First-principles data

HSE06 predicts that CsBeF3(001) surface in P2_12_12_1, no. 19 (12.9 Å film) has an ionization energy of 8.7 eV.
LDA gives a neutral P vacancy (next to 4 In) in In4GaP2Sb3 in P1 (30-atom cell, from the pure elements) (remark: doubtful: it includes the strain energy of another functional's geometry) a formation energy of 2.4 eV.
PBEsol gives the (001) surface of Ba4ZnO in Cmcm (10.7 Å film) a density of states within about 0.2 eV of the Fermi level of 1.000 states/eV per atom.
r2SCAN gives Ca2Cu2Ga(100) surface in C2/c, no. 15 (13.7 Å film) a density of states within about 0.2 eV of the Fermi level of 0.477 states/eV per atom.
HSE12s predicts that RbBaBr3(100) surface in Pmmn, no. 59 (4.9 Å film) has an electron affinity of 2.1 eV.
r²SCAN+SOC predicts that Cs2AgIrCl6 in Fm-3m, no. 225 has a hole mass (harmonic mean over directions) of 3.638 m_e.
r²SCAN+rVV10 gives a V_{Si}^× center in CaGa2SiN4 in I-42m, no. 121 (32-atom cell) a computed gap between filled and empty levels of 0.318 eV.
HSE06 gives Co2CuAl3 in P4/mmm, no. 123 a density of states within about 0.2 eV of the Fermi level of 0.256 states/eV per atom.
MACE-MPA-0 (machine-learned potential) predicts that ordered Cs2PdTe1.5Se0.5 in Pm, no. 6 (remark: doubtful: the cell and its end members may not have kept one structure) has an energy of mixing from Cs2PdTe2 and Cs2PdSe2 in the Pbam structure of 8.927 meV/atom.
rVV10 predicts that TaSnS4 in C2/m has a mean spacing of the layers of 5.697 Å.
rVV10 gives a 2D slab of Nb2Sn3S6Se4 in Cm, no. 8 (2 layers) a cleavage energy of 0.4 J/m².
rev-vdW-DF2 predicts that a V_{Sr}^× center in SrSi2 in R-3m, no. 166 (24-atom cell) has a density of states within about 0.4 eV of the Fermi level of 0.215 states/eV per atom.